Compound & Symmetry & Case & Functional & Remark & Result \\
\hline
Ga2PAs & Pm & neutral P vacancy (site 2 of 3), 24-atom cell, from the pure elements & DFT-r2SCAN & - & ΔEf 3.56 eV \\
cubic BAs & F-43m & - & DFT-PBE & - & E_form 0.00 eV per atom \\
Ni3Fe & - & slab cut parallel to the (111) plane, around 10 angstroms thick, outermost nickel swapped out for platinum & revPBE & - & vacuum work function 5.13 eV \\
trigonal Ga3PAsSb & P3m1 & (11-20) surface plane, 4.1 Å thick & DFT-PBEsol & - & calculated E_gap 1.44 eV \\
Ti2WGe6 & C222 & (001) surface, 20.1 Å film & PET-MAD-S 1.6 (machine-learned potential) & - & γ_surf 1.41 J m⁻² \\
trigonal WMoSSe3 & P3m1 & neutral Mo vacancy defect (Vac_Mo), in-plane strain: -2% biaxial, plane: (0001), cell size: 24 atoms, μi = μi(pure element) & PET-OMat-S+D3(BJ) (machine-learned potential) & - & ΔEf 4.67 eV \\
TaNb3S8 & - & sheet & DFT-PBEsol & doubtful: the cell and its end members may not have kept one structure & enthalpy of mixing from the two-dimensional end members TaS2 and NbS2 of the same structure type -2.330 meV atom⁻¹ \\
CGe4Si7 & Cm & - & optB86b-vdW & - & D(E) averaged from about 0.4 eV below to about 0.4 eV above EF 0.096 states/eV per atom \\
tetragonal VCr2O6 & P4_2/mnm & (001) surface plane, 17.1 Å thick & rSCAN & - & calculated E_gap 0.00 eV \\
Au2CuSn3 & P-3m1 & (10-10) surface, 11.1 Å film & DFT-r2SCAN & - & D(E) averaged from about 0.2 eV below to about 0.2 eV above EF 0.441 states/eV per atom \\
monoclinic Re3MoS3Se2Te3 & Cm & - & SevenNet-l3i5 (machine-learned potential) & doubtful: it includes the strain energy of another functional's geometry & mixing energy relative to Mo4S3Se2Te3 and Re4S3Se2Te3 in the Cm structure -18.83 meV atom⁻¹ \\
CoFe & R-3m & (11-20) surface, 6.4 Å film & DFT-PBE & - & γ_surf 2.35 J m⁻² \\
monoclinic La2CdSnO6 & P2_1/c & - & DFT-PBE & - & average electron effective mass 0.62 m_e \\
tetragonal MgCdTe2 & I-42d & - & MACE-MPA-0 (machine-learned potential) & - & volume 35.7 Å³/atom \\
orthorhombic YScInN3 & Imm2 & (010) surface plane, 9.5 Å thick & DFT-r2SCAN & - & valence band maximum below the vacuum level 3.95 eV \\
monoclinic Hf2Zr3NbN6 & P2/m & O-for-N substitution (O_N) (next to 1 Hf, 1 Nb and 4 Zr), 1 of 12 replaced & DFT-PBE & - & D(E) averaged from about 0.4 eV below to about 0.4 eV above EF 0.321 states/eV per atom \\
hexagonal Gd2O3 & P-3m1 & - & r2SCAN+rVV10 & - & total magnetic moment per atom 2.80 μB/atom \\
triclinic MnReS4 & P-1 & freestanding sheet, 1-layer-thick film & MACE-MPA-0+D3(BJ) (machine-learned potential) & - & cleavage energy Ecl 0.59 J m⁻² \\
β-NiAs2 & - & (001) surface plane, 8.8 Å thick & PET-OMat-S (machine-learned potential) & - & γ_surf 0.96 J m⁻² \\
HfTiO4 & I41md & (110) surface, 4.7 Å film & PBEsol+U & - & calculated smallest direct gap 4.021 eV \\
cubic Co3NiSi8 & Pm-3m & neutral Si vacancy defect (Vac_Si), 24-atom simulation cell & DFT-PBEsol & - & D(E) averaged from about 0.4 eV below to about 0.4 eV above EF 0.384 states/eV per atom \\
monoclinic MnFe6 & C2/m & - & DFT-PBEsol & - & D(E) averaged from about 0.2 eV below to about 0.2 eV above EF 1.003 states/eV per atom; degree of spin polarisation around EF 49.13 %; largest on-site spin moment 2.296 μB \\
orthorhombic PdNi3 & Pmmm & - & WC & - & D(E) averaged from about 0.2 eV below to about 0.2 eV above EF 1.637 states/eV per atom; degree of spin polarisation around EF -79.86 %; largest on-site spin moment 0.711 μB \\
ε-Ti2N & P42/mnm & neutral N interstitial, 24-atom cell, Ti-rich & MACE-MPA-0 (machine-learned potential) & - & ΔEf 2.55 eV \\